Compound & Space group & Case & Theory & Reciprocal of the direction-averaged inverse hole effective mass [m_e] \\
\hline
AgGaSSe & Pc & P1 order with 50% unlike pairs & DFT (r2SCAN) & 0.324 \\